DFT results

crystal	case	method	remark	result
TaN/o-Hf₀.₅Zr₀.₅O₂/TaN stack in short circuit ((001)-oriented Pca2_1 film, Ta-terminated (111) electrodes)	8 cation planes thick, ordered alloy, rock-salt TaN strained to fit the film, abrupt single-domain model, polarization counted from cubic fluorite, with 1 O added for each outermost cation at its top interface, polarized toward the top interface, planes counted from the interface that the polarization points away from	r2SCAN+rVV10	not checked against measurements; an electrode reconstructed	mean cation Bader charge in cation plane 7 2.65 e; mean cation Bader charge in cation plane 8 2.55 e
aqueous-phase oxidation of the Si-Si bond of Si(OH)₃-Si(SiH₃)₂GeH₃ (SiGe cluster model) by PAA	3 further explicit waters, etchant at 1 mol/L, multistep oxidation	ωB97M-V/C-PCM//B3LYP-D4	this method missed its lab check; in ωB97M-V/SMD it lies below a neighboring minimum, so is no barrier from that side	Gibbs energy of the second transition state relative to the separated reactants (H transfer, 25 °C) 56.0 kJ/mol